When the (10-11) surface of 3R-CaSi2 in R-3m (ending in Si over Ca) is calculated with r2SCAN, the outer atoms move out from slab middle (Si) is -0.14 Å.
We ran r2SCAN on tetragonal Ru3 V2 Zn1(101) surface in P4/mmm, #123 (terminated by VRu over RuZn) and found that its outer atoms move out from slab middle (Ru) is -0.21 Å and its outer atoms move out from slab middle (V) is -0.07 Å.
We ran r2SCAN+rVV10 on orthorhombic Cs1 P7(110) surface in Pbcm, #57 (terminated by 2 Cs over P) and found that its outer atoms move out from slab middle (Cs) is -0.34 Å.
When hexagonal Bi5 Hf1 La3(10-10) surface in P6_3/mcm, #193 (terminated by La over Bi) is calculated with r2SCAN+rVV10, the outer atoms move out from slab middle (La) is -0.30 Å.
We ran r2SCAN+U on the (100) surface of Ca3MnFe2O8 in P21 (ending in 2 O over O) and found that its outer atoms move out from slab middle (O) is -0.32 Å.
We ran r2SCAN on the (100) surface of Na5Al3F14 in P4/mnc (ending in 2 Na over half a plane of F and 2 F) and found that its outer atoms move out from slab middle (Na) is -0.29 Å.
We ran r2SCAN+rVV10 on orthorhombic C1 Co1 Y2(105) surface in Immm, #71 (terminated by half a layer of Y over half a layer of CoC, half a layer of Y and Y) and found that its outer atoms move out from slab middle (Y) is -0.08 Å.
We ran r2SCAN on monoclinic C3 Nb2 Ti1(010) surface in C2/m, #12 (terminated by TiNbC2 over Nb2C2) and found that its outer atoms move out from slab middle (Ti) is -0.20 Å, its outer atoms move out from slab middle (Nb) is -0.18 Å and its outer atoms move out from slab middle (C) is -0.05 Å.